formula & space group & case & theory & result & expt. \\
\hline
Rh2InP & Pmmn & (011) surface & DFT (r2SCAN) & vacuum work function 4.43 eV & - \\
triclinic Be2Ga4GeO14Sn2 & P1 & - & MPB, on r2SCAN with the gap of HSE06 & min. wavelength for anomalous dispersion (negative β2) in a waveguide 571 nm & - \\
orthorhombic S4SiSn2 & Pnma & - & DFT (r2SCAN) & D_calc 3.60 g/cm³; ΔE vs. competing phases 44 meV per atom; atomization energy per atom 3.86 eV/atom & S4SiSn2 (monoclinic, P21/c): density 3.869 g/cm³ (X-ray density) \\
tetragonal Be2CaZn9 (211) surface & I41/amd & - & DFT (r2SCAN) & surface formation energy 1.29 J/m² & - \\
rhombohedral FeMnMo6V2 & R3m & - & DFT (r2SCAN) & average volume per atom 14.7 A^3/atom & - \\
orthorhombic B10BePa2 & Cmmm & - & DFT (r2SCAN) & formation enthalpy -0.53 eV/atom & - \\
rhombohedral AsSbThY & R3m & - & r2SCAN+rVV10 & magnetization M 0.00 μ_B/atom & - \\
Ni3GaTeSe & P63mc & - & DFT (r2SCAN) & bulk modulus B 46 GPa & - \\
tetragonal AgAl4Na2Si2 & I4/mmm & spin-orbit: if heavy & phonons alone in r2SCAN, at 300 K & phonon-limited electrical resistivity at 300 K (r2SCAN, including any spin-orbit correction) 22.98 μΩ cm; r2SCAN electron mean free path at 300 K, including any spin-orbit correction 17.1 nm & - \\
hexagonal Al3Ba & P63/mmc & - & r2SCAN, from the optical spectrum & intraband plasma frequency 3.93 eV & - \\
monoclinic AlIr5O24V6 & C2/m & - & Boltzmann equation in r2SCAN+U & average frequency-normalised phonon broadening at 300 K from r2SCAN+U Boltzmann transport calculations 0.77 % & - \\
tetragonal C2NbTi & I41/amd & - & DFT (r2SCAN) & G-modulus 216 GPa; modulus of elasticity 518 GPa & - \\
NaSn4As3 & R-3m & (01-18) surface & DFT (r2SCAN) & vacuum work function 4.18 eV & - \\
orthorhombic BiLaO6Te & P212121 & - & DFT (r2SCAN) & D_calc 7.09 g/cm³; ΔE vs. competing phases -3 meV per atom; atomization energy per atom 4.84 eV/atom & - \\
trigonal AgCu2Sc3Se5Te & P31m & - & DFT (r2SCAN) & formation enthalpy -1.17 eV/atom & - \\
cubic NPtV3 & Pm-3m & - & DFT (r2SCAN) & D_calc 9.82 g/cm³; ΔE vs. competing phases -2 meV per atom; atomization energy per atom 5.83 eV/atom; DOS at the Fermi level 0.37 per eV per atom & - \\
monoclinic O12PbSnTi2W2 & Pc & - & DFT (r2SCAN) & G-modulus 61 GPa; modulus of elasticity 156 GPa & - \\
Nb3V5O20 & P4 & - & DFT (r2SCAN) & G-modulus 42 GPa; modulus of elasticity 94 GPa & - \\
orthorhombic CdPbS4Si & Ama2 & - & r2SCAN+rVV10 & average volume per atom 23.4 A^3/atom & - \\
AlVO4 & Cmmm & - & a learned potential, harmonic, on a structure that the potential relaxed and DFT didn't & minimum optical mode frequency at Γ from a machine-learning force field (MLFF, imaginary modes negative) -510 cm^-1; MLIP highest zone-center phonon frequency without the non-analytical correction 837 cm^-1; minimum phonon frequency over cell-doubling q-points with a machine-learned interatomic potential (negative values denote imaginary frequencies) -495 cm^-1; imaginary soft-mode frequency from an ML potential (most negative value, 0 if none) -510 cm^-1; upper limit of the phonon spectrum predicted by an ML potential 882 cm^-1 & - \\
triclinic Bi3Mg2O14Ta3 & P1 & - & DFT (r2SCAN) & D_calc 8.15 g/cm³; ΔE vs. competing phases 19 meV per atom; atomization energy per atom 5.84 eV/atom & - \\
rhombohedral InS2Y & R-3m & - & hybrid DFT (HSE06) & computed bandgap 1.51 eV & - \\
rhombohedral ordered BaHf0.375Zr0.625O3 & R-3m & - & DFT (r2SCAN) & magnetization M 0.00 μ_B/atom & - \\
Na5Cd12In12 & I-43m & - & DFT (r2SCAN) & average volume per atom 24.1 A^3/atom & - \\